Relaxed structures from a DFT study of OH adsorbed on Ni-terminated δ-Ni2Si(100) (axes b < a < c) precovered with 13.4 Si per nm²

They can include metastable forms and reference structures, such as a clean host or a free molecule. Learned potentials proposed many of the starting structures, and made any amorphous part.

A slab (HNi48OSi38), relaxed in rev-vdW-DF2 with the first 32 atoms held:
88
Lattice="10.2355 0 0 -0.551 10.2207 0 0 0 25" pbc="T T F"
Ni 0.311 1.679 6
Ni 7.85 4.234 6
Ni 5.154 6.789 6
Ni 2.457 9.344 6
Ni 4.737 0.949 6.646
Ni 2.041 3.504 6.646
Ni 9.58 6.059 6.646
Ni 6.883 8.614 6.646
Si 9.008 0.055 6.872
Si 6.311 2.61 6.872
Si 3.615 5.165 6.872
Si 0.918 7.72 6.872
Si 2.542 1.332 7.232
Si -0.155 3.887 7.232
Si 7.384 6.443 7.232
Si 4.687 8.998 7.232
Ni 8.507 2.226 7.459
Ni 5.81 4.782 7.459
Ni 3.114 7.337 7.459
Ni 0.417 9.892 7.459
Ni 6.777 0.401 8.104
Ni 4.081 2.956 8.104
Ni 1.384 5.511 8.104
Ni 8.923 8.067 8.104
Ni 0.762 2.154 8.508
Ni 8.3 4.709 8.508
Ni 5.604 7.264 8.508
Ni 2.907 9.819 8.508
Ni 9.268 0.329 9.154
Ni 6.571 2.884 9.154
Ni 3.874 5.439 9.154
Ni 1.178 7.994 9.154
Si 5.003 1.226 9.297
Si 2.304 3.783 9.322
Si 9.847 6.332 9.292
Si 7.145 8.897 9.302
Si 8.776 2.499 9.693
Si 6.09 5.037 9.715
Si 3.358 7.621 9.732
Si 0.675 10.182 9.686
Ni 2.8 1.608 9.921
Ni 0.101 4.146 9.935
Ni 7.656 6.726 9.88
Ni 4.95 9.274 9.91
Ni 4.587 3.422 10.642
Ni 1.813 6.004 10.591
Ni 7.25 0.95 10.652
Ni 9.434 8.595 10.678
Ni 5.13 6.726 11.003
Ni 2.301 9.29 11.132
Ni 0.194 1.555 11.187
Ni 7.772 4.067 11.155
Ni 4.714 0.908 11.557
Ni 2.008 3.417 11.602
Ni 9.508 6.034 11.551
Ni 6.851 8.533 11.556
Si 3.53 5.076 11.896
Si 8.362 10.195 11.977
Si 2.497 1.231 12.147
Si 6.235 2.523 12.128
Si 7.298 6.324 12.086
Si 0.828 7.636 12.052
Si 4.63 8.932 12.148
Si 10.011 3.844 12.179
Ni 3.137 7.267 12.423
Ni 5.702 4.8 12.573
Ni 8.479 2.225 12.861
Ni 0.402 9.823 12.871
Ni 1.291 5.463 13.034
Ni 6.722 0.25 13.06
Ni 4.02 2.788 13.229
Ni 8.708 7.886 13.185
Si 0.343 1.691 13.7
Si 2.397 9.111 13.801
Si 7.629 4.132 13.859
Si 4.586 0.7 14.038
Si 9.382 5.858 14.047
Si 4.857 6.474 14.044
Si 1.977 3.443 14.1
Si 6.541 8.311 14.052
Si 8.264 0.92 14.736
Si 2.566 6.881 14.688
Si 9.326 9.413 14.743
Si 5.327 4.083 14.799
Si 1.03 5.232 15.469
Si 5.76 10.13 15.53
O -0.265 9.115 16.236
H 0.47 8.474 16.272

A slab (HNi48OSi38), relaxed in rev-vdW-DF2 with the first 32 atoms held:
88
Lattice="10.2355 0 0 -0.551 10.2207 0 0 0 25" pbc="T T F"
Ni 0.311 1.679 6
Ni 7.85 4.234 6
Ni 5.154 6.789 6
Ni 2.457 9.344 6
Ni 4.737 0.949 6.646
Ni 2.041 3.504 6.646
Ni 9.58 6.059 6.646
Ni 6.883 8.614 6.646
Si 9.008 0.055 6.872
Si 6.311 2.61 6.872
Si 3.615 5.165 6.872
Si 0.918 7.72 6.872
Si 2.542 1.332 7.232
Si -0.155 3.887 7.232
Si 7.384 6.443 7.232
Si 4.687 8.998 7.232
Ni 8.507 2.226 7.459
Ni 5.81 4.782 7.459
Ni 3.114 7.337 7.459
Ni 0.417 9.892 7.459
Ni 6.777 0.401 8.104
Ni 4.081 2.956 8.104
Ni 1.384 5.511 8.104
Ni 8.923 8.067 8.104
Ni 0.762 2.154 8.508
Ni 8.3 4.709 8.508
Ni 5.604 7.264 8.508
Ni 2.907 9.819 8.508
Ni 9.268 0.329 9.154
Ni 6.571 2.884 9.154
Ni 3.874 5.439 9.154
Ni 1.178 7.994 9.154
Si 5.001 1.227 9.322
Si 2.302 3.784 9.297
Si 9.848 6.335 9.303
Si 7.141 8.895 9.29
Si 8.777 2.485 9.733
Si 6.051 5.074 9.713
Si 3.371 7.621 9.695
Si 0.692 10.166 9.685
Ni 2.802 1.605 9.922
Ni 0.107 4.164 9.912
Ni 7.654 6.73 9.881
Ni 4.933 9.266 9.933
Ni 7.244 0.857 10.588
Ni 4.52 3.486 10.641
Ni 1.905 6.012 10.651
Ni 9.425 8.606 10.68
Ni 7.788 4.21 11.001
Ni 0.267 1.52 11.134
Ni 4.996 6.703 11.152
Ni 2.337 9.222 11.188
Ni 6.866 8.543 11.55
Ni 4.651 0.911 11.601
Ni 2.002 3.479 11.557
Ni 9.502 6.021 11.56
Si 6.225 2.521 11.896
Si 0.844 7.62 11.975
Si 2.442 1.282 12.149
Si 3.535 5.083 12.123
Si 7.272 6.351 12.086
Si 8.378 10.184 12.05
Si 10.02 3.821 12.151
Si 4.652 8.928 12.178
Ni 8.433 2.246 12.418
Ni 5.834 4.676 12.573
Ni 3.117 7.309 12.847
Ni 0.347 9.876 12.878
Ni 6.736 0.307 13.031
Ni 1.239 5.446 13.063
Ni 3.916 2.885 13.229
Ni 8.753 7.844 13.184
Si 2.47 9.375 13.698
Si 0.079 1.602 13.818
Si 5.064 6.566 13.856
Si 1.8 3.334 14.039
Si 7.553 3.919 14.038
Si 9.294 5.703 14.049
Si 6.693 8.411 14.048
Si 4.686 0.88 14.1
Si 8.088 1.657 14.693
Si 1.837 7.024 14.727
Si 0.014 8.543 14.731
Si 5.138 4.262 14.797
Si 6.527 0.041 15.47
Si 0.921 5.021 15.524
O -0.412 9.261 16.17
H -0.04 8.875 16.979
